First-principles data

Formula & System & Functional & Remark & Result \\
\hline
t-ZrO2 (101) slab in vacuum (P42/nmc, 6 cation layers) & indexed on a 3.6 × 3.6 × 5.2 Å cell, bare, doped with 1 Si for Zr per 45 Å² cell, dopants in the outermost cation layer & LDA on r2SCAN+rVV10 geometries & not checked against measurements & dissolution energy of SiO2 (α-cristobalite) with formation of monoclinic ZrO2 0.721 eV per Si; change in vacuum-level offset upon doping (face nearer the dopants minus far face) 0.72 eV \\
free-standing (-111) slab of monoclinic (P21/c) HfO2 with 6 cation layers & 2×1 cell, bare, doped with 1 Si for Hf per 87 Å² cell, dopants in the middle layers & PBEsol on r2SCAN+rVV10 geometries & not checked against measurements & dissolution energy of SiO2 (α-cristobalite) with formation of monoclinic HfO2 2.164 eV per Si; magnitude of the dopant-induced change in the vacuum potential step across the slab 0.21 eV \\
free-standing (100) slab of polar orthorhombic (Pca21) Hf0.5Zr0.5O2 with 6 cation layers & polar axis c, Hf and Zr in alternate planes, 1×2 cell, bare, doped with 1 Si for Hf per 51 Å² cell, dopants in the middle layers & r2SCAN+rVV10 & not checked against measurements; includes the doped film's leaving its phase & dissolution energy of SiO2 (α-cristobalite) with formation of monoclinic HfO2 0.134 eV per Si \\